DFT results

formula  symmetry  system  functional  result
PdAu2  I4/mmm, tetragonal  -  r2SCAN  resistivity–mean free path product in the basal plane 12.39 10⁻¹⁶ Ω m²; ρ × λ parallel to the c axis 10.19 10⁻¹⁶ Ω m²
ordered Ba0.5Sr0.5Zn2  P6/mmm, hexagonal  -  PBEsol  resistivity–mean free path product in the basal plane 11.33 10⁻¹⁶ Ω m²; ρ × λ parallel to the c axis 19.57 10⁻¹⁶ Ω m²; Poisson's ratio (Voigt–Reuss–Hill average) 0.377; vL (polycrystal) 3.075 km/s; transverse wave speed cT in a polycrystalline solid 1.368 km/s; elastic-constant Debye temperature TD 156.4 K
Al3NiCuRu  P3m1, trigonal  -  PBEsol  resistivity–mean free path product in the basal plane 9.423 10⁻¹⁶ Ω m²; ρ × λ parallel to the c axis 9.691 10⁻¹⁶ Ω m²; Poisson's ratio (Voigt–Reuss–Hill average) 0.365; vL (polycrystal) 6.009 km/s; transverse wave speed cT in a polycrystalline solid 2.773 km/s; elastic-constant Debye temperature TD 399.4 K
fcc silver  -  +0.8% strain applied along the [111] axis  AM05  resistivity–mean free path product in the basal plane 8.392 10⁻¹⁶ Ω m²; ρ × λ parallel to the c axis 8.451 10⁻¹⁶ Ω m²; strain-induced change in total energy 0.391 meV per atom; uniaxial tensile stress (negative in compression) 1.186 GPa
ZnAg2La  R-3m, rhombohedral  same cell size and shape as SrAg2Zn  r2SCAN  resistivity–mean free path product in the basal plane 9.713 10⁻¹⁶ Ω m²; ρ × λ parallel to the c axis 19.16 10⁻¹⁶ Ω m²
VTa2Mo  P4/mmm  -  r2SCAN  resistivity–mean free path product in the basal plane 5.114 10⁻¹⁶ Ω m²; ρ × λ parallel to the c axis 5.355 10⁻¹⁶ Ω m²
MgNi2Nb  P4/mmm, tetragonal  same cell size and shape as NbNi2In  PBEsol  resistivity–mean free path product in the basal plane 12.82 10⁻¹⁶ Ω m²; ρ × λ parallel to the c axis 14.08 10⁻¹⁶ Ω m²
AuCuLa2  R-3m, rhombohedral  same cell size and shape as La2PtAu  PBEsol  resistivity–mean free path product in the basal plane 19.07 10⁻¹⁶ Ω m²; ρ × λ parallel to the c axis 15.20 10⁻¹⁶ Ω m²
Pt2Ir  P-3m1, trigonal  -  PBEsol  resistivity–mean free path product in the basal plane 4.320 10⁻¹⁶ Ω m²; ρ × λ parallel to the c axis 4.316 10⁻¹⁶ Ω m²
BaNiGa2  R-3m  -  PBEsol  resistivity–mean free path product in the basal plane 9.958 10⁻¹⁶ Ω m²; ρ × λ parallel to the c axis 18.23 10⁻¹⁶ Ω m²
Pt (platinum)  I4/mmm, tetragonal  -  LDA  resistivity–mean free path product in the basal plane 4.106 10⁻¹⁶ Ω m²; ρ × λ parallel to the c axis 3.438 10⁻¹⁶ Ω m²
SrGa2 (strontium digallide)  P6/mmm, hexagonal  -  r2SCAN  resistivity–mean free path product in the basal plane 17.09 10⁻¹⁶ Ω m²; ρ × λ parallel to the c axis 38.39 10⁻¹⁶ Ω m²